DFT results

[CHGNet 0.3.0+D3(BJ) (machine-learned potential)] orthorhombic BPS4 (boron thiophosphate) (#23), +3.6% biaxial strain in the (001) plane (remark: doubtful: it relaxed to a cell whose proportions differ from the given one's by over 8%): lowest q = 0 optical phonon frequency ν_opt (minus sign if imaginary) = 48.28 1/cm